DFT results

clean (100) surface of TiN, surface Ti atom (bonded to 5 N, and to Cl of the adsorbate; level with the adsorbate-free surface's top heavy atom; one of 2 alike) beside the adsorbed product of the step TiCl4 → TiCl3* + Cl*, adsorption density 0.86 nm⁻² / r2SCAN+rVV10 (remark: not fully relaxed in its magnetic state; the product may have lower forms) / min. Ti-N bond distance: 2.07 angstrom / d_max(Ti–N): 2.18 angstrom / substrate–adsorbate bond distance d(Ti–Cl): 2.61 angstrom